{"formula": "amorphous Ga-Zn mixed oxide with a molar Ga-to-Zn ratio of 2:1", "case": "O atom (bonded to 2 Ga and 1 Zn at 1.84 to 2.02 Å), defect-free quenched configuration #6", "xc": "r²SCAN", "remark": "such values missed their lab check; a learned potential made the glass", "¹⁷O quadrupole coupling constant (C_Q) [MHz]": 4.98, "asymmetry η_Q of the quadrupole coupling tensor": 0.21}
{"formula": "amorphous Ga-Zn mixed oxide with a molar Ga-to-Zn ratio of 1:5", "case": "random atom, no defects", "xc": "r2SCAN ΔSCF", "remark": "not checked against measurements; a learned potential made the glass", "average Zn 2p binding energy shift of 14 sites with respect to the Zn average in the defect-free film [eV]": 0.06, "Zn 2p core-level binding energy shift relative to the Zn average in the defect-free film (minimum over 14 sites) [eV]": -0.69, "E_b(Zn 2p, highest of 14 sites) − E_b(Zn 2p, defect-free film mean) [eV]": 0.88, "1-sigma scatter of the zinc 2p core-electron binding energy shift (ΔCEBE) across 14 sites [eV]": 0.39, "Zn 2p BE shift vs. the defect-free film's Zn mean (average of the 3 sites with 3 O as bonded neighbors) [eV]": 0.64, "Zn 2p BE shift vs. the defect-free film's Zn mean (average of the 10 sites with 4 O as bonded neighbors) [eV]": -0.10}
{"formula": "(21-31) twin boundary in hcp ruthenium containing silicon impurities", "case": "occupying Ru lattice sites, 3.21 solutes per nm²", "xc": "r2SCAN + Landauer transport", "remark": "this method missed its lab check on pure metals' clean boundaries; the solute changed the boundary's structure; may not be converged", "increase in resistance-area product over the clean boundary [fΩ m²]": 0.217, "RA product [fΩ m²]": 0.984, "mean electron reflectance [%]": 59.8, "conductance per area from the Landauer formula [×10¹⁵ S/m²]": 0.6082}
{"formula": "diamond(111), with one H on each top C atom, after replacing 13.7 H per nm² by Cl", "case": "0.88 nm² cell", "xc": "HSE06//r2SCAN+rVV10", "remark": "r2SCAN+rVV10 missed its lab check on level shifts; this coverage is unstable against its neighbours, or a lower structure was missed", "valence-band maximum (VBM) of the upper half-slab on the absolute vacuum scale [eV]": -6.54, "local LUMO energy in the slab's upper half (vacuum level as zero) [eV]": -4.06}